DFT results

formula  symmetry  case  method  remark  result  measured
InGaZnO4  R3m, rhombohedral  -1.5% [0001] uniaxial strain  DFT-PBEsol  -  energy difference ΔE with respect to the unstrained lattice 1.509 meV/atom; longitudinal stress in uniaxial tension (+) or compression (−) -2.616 GPa  -
SiO2  P1, triclinic  +1% equibiaxial strain in (001)  DFT-PBEsol  -  average electron effective mass 0.58 m_e  SiO2 (amorphous): electron mass 0.5 m_e (film, tunnelling effective mass, thermally grown thin oxide, Fowler-Nordheim tunnelling)
LiVS2  P-3m1  -  MACE-MPA-0 (machine-learned potential)  not the ground state  ΔE_f -1.09 eV atom⁻¹  -
Ba8Sb4OH2  I4/mmm, tetragonal  -  vdW-DF  -  ΔE_f -1.41 eV atom⁻¹  -